Computed values

With mTASK, we obtain for C31H19N3 (space group Cc) (-1.5% biaxial strain in the (001) plane) a computed smallest direct gap of 3.017 eV.
Calculations on C8H16N2O8S2 (space group P-1) (-1.5% [001] uniaxial strain) with HSE06+D3 yield a computed smallest direct gap of 4.786 eV.
Calculations on ordered LaTa0.5Nb0.5O4 (space group C2) with LMBJ yield a computed smallest direct gap of 4.623 eV.
With HSE06, we obtain for r-BS a computed smallest direct gap of 4.306 eV.
With HSE06, we obtain for ordered Ge0.4Si0.6 (space group Imma) (ε_biax = -1% in the (010) plane) a computed smallest direct gap of 0.852 eV.
Calculations on C4H10Se (space group P1) (lattice fixed to that of C4H10S) with LDA yield a computed smallest direct gap of 3.643 eV.
With AM05, we obtain for Li2MgI4 (space group Cmmm) a computed smallest direct gap of 3.694 eV.
With HSE06, we obtain for In2SSe2 (space group Immm) (lattice fixed to that of Sc2SSe2) a computed smallest direct gap of 1.034 eV.